DFT results

the reaction Mo(C6H6)(CO)3* → Mo(C6H6)(CO)2* + CO* on Mo(110) precovered with 9.1 NH per nm², 1.75 nm² cell / harmonic transition-state theory on RPBE//rev-vdW-DF2 (remark: the layer rearranges into a lower form than its reference; the barrier may be too high, as the path starts above the reactants' lowest state; counts from the reactant's rearranged layer; the top may be too high, as its layer is in a higher form than the reactant's; may be too fast, as any rise to the separated fragments isn't counted) / log10 k_f(200 °C) in s⁻¹ -0.5 / log10 k_f(300 °C) in s⁻¹ 1.8 / log10 k_f(400 °C) in s⁻¹ 3.4
the reaction RhCp(CO)2* → RhCp(CO)* + CO* on Rh(211) precovered with 11.2 H per nm², 1.78 nm² cell / harmonic transition-state theory on optB88-vdW//rev-vdW-DF2 (remark: the same calculation in rev-vdW-DF2 missed its lab check on clean surfaces' barriers; an adsorbate's ring lies on the surface, and has nearly left its metal; may be too fast, as any rise to the separated fragments isn't counted) / log10 k_f(200 °C) in s⁻¹ 11.0 / log10 k_f(300 °C) in s⁻¹ 11.4 / log10 k_f(400 °C) in s⁻¹ 11.7
formation of C2H6* and Al* from Al(C2H5)* and H* on the Al-terminated NiAl (100) facet / harmonic transition-state theory on r²SCAN+rVV10//rev-vdW-DF2 (remark: the same calculation in rev-vdW-DF2 missed its lab check on barriers) / log10 k_fwd (s⁻¹ per site, unit coverages) at 200 °C -6.0 / log10 k_fwd (s⁻¹ per site, unit coverages) at 300 °C -2.7 / log10 k_fwd (s⁻¹ per site, unit coverages) at 400 °C -0.4 / 300 °C reverse rate constant per site at unit coverages, log10(k/s⁻¹) 0.1
N2H4* dissociation to 2 NH2* on Ru(0001) pre-covered with 5.9 O atoms/nm², surface cell area 1.02 nm² / harmonic transition-state theory on RPBE//rev-vdW-DF2 / log10 k_f(200 °C) in s⁻¹ 9.4 / log10 k_f(300 °C) in s⁻¹ 10.1 / log10 k_f(400 °C) in s⁻¹ 10.5 / 300 °C reverse rate constant per site at unit coverages, log10(k/s⁻¹) 0.7
reaction Hf(NH2)Cp2Cl* → Hf(HCl)Cp2(NH)* on Hf/N-terminated HfN(100) / harmonic transition-state theory on rev-vdW-DF2 (remark: this method missed its lab check on barriers; the barrier may be far too high, as the path may not begin at the reactant's lowest pose; the path's real top is probably higher; probably too high; only an estimate, as no saddle converged; a reactant or product has no intact minimum) / log10 k_f(200 °C) in s⁻¹ -26.7 / log10 k_f(300 °C) in s⁻¹ -19.3 / log10 k_f(400 °C) in s⁻¹ -14.1
reaction AlH3(N(CH3)3)* → AlH2(N(CH3)3)* + H* on Al-terminated RuAl(100) precovered with 1.9 chd per nm², 1.61 nm² cell, chd: 1,3-cyclohexadiene / harmonic transition-state theory on RPBE//rev-vdW-DF2 (remark: may be too fast, as any rise to the separated fragments isn't counted) / log10 k_f(200 °C) in s⁻¹ 5.7 / log10 k_f(300 °C) in s⁻¹ 7.0 / log10 k_f(400 °C) in s⁻¹ 8.0 / log₁₀ of the reaction probability per gas-surface collision at 300 °C, without blocking by the layer -1.8
surface reaction CH3CH2I_ads → C2H5_ads + I_ads on Ir(111) with 7.8 × 10¹⁴ cm⁻² of preadsorbed CO, surface cell area 1.03 nm² / harmonic transition-state theory on r²SCAN+rVV10//rev-vdW-DF2 (remark: the same calculation in rev-vdW-DF2 missed its lab check on clean surfaces' barriers; the layer rearranges into a higher form than its reference, and a lower one may exist; the barrier may be too high, as the path starts above the reactants' lowest state; further bonds break past the saddle) / log10 k_f(200 °C) in s⁻¹ 5.7 / log10 k_f(300 °C) in s⁻¹ 6.8 / log10 k_f(400 °C) in s⁻¹ 7.6 / 300 °C reverse rate constant per site at unit coverages, log10(k/s⁻¹) -0.8
reaction SiH3Cl* → SiH2Cl* + H* on Si-terminated tetragonal MoSi2(112) precovered with 3.6 (Cp) per nm², surface cell area 1.65 nm² / harmonic transition-state theory on optB88-vdW//rev-vdW-DF2 (remark: the same calculation in rev-vdW-DF2 missed its lab check on clean surfaces' barriers; the layer rearranges into a higher form than its reference, and a lower one may exist; the search may have missed a lower arrangement of the layer) / log10 k_f(200 °C) in s⁻¹ 1.9 / log10 k_f(300 °C) in s⁻¹ 3.6 / log10 k_f(400 °C) in s⁻¹ 4.8 / 300 °C reverse rate constant per site at unit coverages, log10(k/s⁻¹) 5.1 / log₁₀ of the reaction probability per gas-surface collision at 300 °C, without blocking by the layer -8.8
reaction Al(CH3CH(CH2)CH3)(N(CH3)2)* → Al(CH3CH(CH2)CH3)* + N(CH3)2* on Al-terminated D023-ZrAl3(110) / harmonic transition-state theory on rev-vdW-DF2 (remark: this method missed its lab check on barriers) / log10 k_f(200 °C) in s⁻¹ 5.9 / log10 k_f(300 °C) in s⁻¹ 7.2 / log10 k_f(400 °C) in s⁻¹ 8.2 / 300 °C reverse rate constant per site at unit coverages, log10(k/s⁻¹) 6.6
SiH4* dissociation to SiH3* + H* on the (112) face of Si-terminated tetragonal WSi2 carrying 4.0 N(CH3)2 per nm², surface cell area 1.24 nm² / harmonic transition-state theory on r²SCAN+rVV10//rev-vdW-DF2 (remark: the same calculation in rev-vdW-DF2 missed its lab check on clean surfaces' barriers) / log10 k_f(200 °C) in s⁻¹ 4.0 / log10 k_f(300 °C) in s⁻¹ 5.2 / log10 k_f(400 °C) in s⁻¹ 6.0 / 300 °C reverse rate constant per site at unit coverages, log10(k/s⁻¹) 0.6 / log₁₀ of the reaction probability per gas-surface collision at 300 °C, without blocking by the layer -6.7
splitting of surface-bound Mo(NH3)I2 into surface-bound Mo(NH3)I and one iodine adatom on the (001) face of beta-Mo2N terminated by molybdenum and nitrogen / harmonic transition-state theory on optB88-vdW//rev-vdW-DF2 (remark: the same calculation in rev-vdW-DF2 missed its lab check on barriers; the saddle has no imaginary mode on a rigid slab; the saddle is mainly another motion than the bond's breaking) / log10 k_f(200 °C) in s⁻¹ 12.4 / log10 k_f(300 °C) in s⁻¹ 12.4 / log10 k_f(400 °C) in s⁻¹ 12.5 / 300 °C reverse rate constant per site at unit coverages, log10(k/s⁻¹) 9.4
the reaction SiHI3* → SiI3* + H* on Co/Si-terminated CoSi2(110) / harmonic transition-state theory on optB88-vdW//rev-vdW-DF2 (remark: the same calculation in rev-vdW-DF2 missed its lab check on barriers; it probably has a faster way to split; the saddle is mainly another motion than the bond's breaking) / log10 k_f(200 °C) in s⁻¹ 10.3 / log10 k_f(300 °C) in s⁻¹ 10.7 / log10 k_f(400 °C) in s⁻¹ 11.0 / 300 °C reverse rate constant per site at unit coverages, log10(k/s⁻¹) 1.9 / log10 of the reaction probability per incident gas molecule at 300 °C 0.0
the reaction H2* → 2 H* on Si-terminated Mo3Si(110) precovered with 8.9 Cl per nm², 1.35 nm² cell / harmonic transition-state theory on r²SCAN+rVV10//rev-vdW-DF2 (remark: the same calculation in rev-vdW-DF2 missed its lab check on clean surfaces' barriers; the saddle has no imaginary mode on a rigid slab; the saddle is mainly another motion than the bond's breaking) / log10 k_f(200 °C) in s⁻¹ 4.7 / log10 k_f(300 °C) in s⁻¹ 5.5 / log10 k_f(400 °C) in s⁻¹ 6.0 / 300 °C reverse rate constant per site at unit coverages, log10(k/s⁻¹) 2.5 / log₁₀ of the reaction probability per gas-surface collision at 300 °C, without blocking by the layer -6.0
elementary step Al(C2H5)2* + * → Al(C2H5)* + C2H5* on Al-terminated Ni2Al3(10-11) / harmonic transition-state theory on optB88-vdW//rev-vdW-DF2 (remark: the same calculation in rev-vdW-DF2 missed its lab check on barriers; the saddle has no imaginary mode on a rigid slab) / log10 k_f(200 °C) in s⁻¹ 12.3 / log10 k_f(300 °C) in s⁻¹ 12.3 / log10 k_f(400 °C) in s⁻¹ 12.3 / 300 °C reverse rate constant per site at unit coverages, log10(k/s⁻¹) 6.0